First-principles data

Hf4IrAu in P4/mmm, (110) surface, 4.6 Å film / DFT (r2SCAN) / computed bandgap: 0.00 eV
InSn2SbTe5 in Cmc2_1, no. 36 / r²SCAN+rVV10 / computed bandgap: 0.86 eV
CoAl2Nb in Fmmm, no. 69 / DFT (r2SCAN) / computed bandgap: 0.00 eV
Al4GaAs3Sb2(100) slab in I-4m2, no. 119, 8.3 Å film / HISS / computed bandgap: 1.66 eV